Formula	Case	Theory	Remark	¹¹⁵In isotropic hyperfine constant [MHz]	Axial component of the ¹¹⁵In hyperfine tensor, (A∥ − a_iso)/2 [MHz]
cubic indium sesquioxide	point defect S(O), charge +1, spin 1/2, about C1 symmetry, nucleus: In with 6 O at 2.12 to 2.25 Å, 3.57 Å from the atom with the most spin	r2SCAN on HSE06 geometries	this charge is never the stable one; the isotropic part lacks core polarization	-51.8	-1.50